Mn solute at the Σ9 (221)[1-10] STGB in fcc Rh, occupying Rh lattice sites, 2.31 solutes per nm² by LDA => magnetic moment at the Mn solute site 2.88 Bohr magnetons
zircon-type hafnium(IV) silicate, N-for-O substitution, spin-polarized, total moment 1 μB at charge state +2 and 0 μB at charge state +1, not the lowest-energy structure but a metastable one at charge state +1 by HISS (remark: one charge is never the lowest (negative U); the same atoms are lower as another defect; such barriers missed their lab check, and real ones can be far lower) => classical barrier to hole trapping by the defect in charge state +1, from configuration-coordinate curves 0.10 eV, hole capture barrier from Marcus theory (initial charge state +1) 0.09 eV